Computed values

crystal; case; theory; remark; E_pot − E_pot(slab at rest, projectile at ∞) [eV]
pristine tungsten (110) surface; one impact of a neutral 15 eV Ar atom, θ_i = 0° from the normal, aim point 0.1 Å off the topmost W, impact parameter b = 0.10 Å (top W) and 1.48 Å (W, 2.1 Å deep), T_slab = 0 K, at peak projectile force F_max; r2SCAN+rVV10 on r2SCAN geometries; "not checked against measurements; one trajectory, not a mean"; 12.82